Calculated properties

compound  system  functional  mean distance from Be to 3 As neighbours (for the defect's Be, 64-site cell, one k-point) [Å]
GaAs  Se-Be pair (Se(As)–Be(Ga)), charge state 0, C_3v symmetry  RPBE at r2SCAN's lattice  2.261
AlAs  vacancy-Be pair (V(As)–Be(Al)), q = -1, point group Cs  HSE06 at r2SCAN's lattice  2.220